Computed values

compound & system & theory & shortest Ir–Ir bond [Å] & longest Ir-Ir bond distance [Å] & bond length between surface Ir and adsorbate Br [Å] \\
\hline
Ir(111) slab with a p(2×2) array of O adatoms in threefold fcc positions (¼ monolayer) & surface Ir atom (bonded to 9 Ir, and to Br of the adsorbate; 1.2 Å below the adsorbate-free surface's top heavy atom) beside adsorbed atomic Br, surface coverage 0.98 nm⁻² & r²SCAN+rVV10 & 2.71 & 2.74 & 2.43 \\